DFT results

At the hybrid DFT (HSE06) level, orthorhombic Ba2Ta2O7 (Cmcm) (carriers: electrons) shows a minimum direct CB1–CB2 splitting near the conduction band bottom (HSE06, SOC neglected, up to 5 eV) of 0.03 eV.
At the hybrid DFT (HSE06) level, trigonal SrMg2N2 (P-3m1) (carriers: electrons) shows a minimum direct CB1–CB2 splitting near the conduction band bottom (HSE06, SOC neglected, up to 5 eV) of 2.34 eV.